crystal & case & theory & remark & result \\
\hline
Ru(acac) adsorbed on Ru(10-15) & acac: acetylacetonate & rev-vdW-DF2 & this method missed its lab check & formation energy (reference phases: Ru(s), CH$_{4}$(g), H$_{2}$O(g), H$_{2}$(g)) 3.43 eV \\
SiH3 adsorbed on Mo(111) & - & r2SCAN+rVV10//rev-vdW-DF2 & the same calculation in rev-vdW-DF2 missed its lab check & E$_{f}$ (vs. SiH$_{4}$(g), H$_{2}$(g)) -2.98 eV \\